With r2SCAN, we obtain for Sc₂Ni₄AlSi₃ (P4̄m2) a hyperbolic window width of 0.00 eV and an average interband ε₂ between 800 and 2500 nm of 29. Calculations on TiAu₂Zn (Fm3̄m) with r2SCAN yield an imaginary part of the interband dielectric function at 3 eV of 15 and an imaginary part of the interband dielectric function at 5 eV of 13.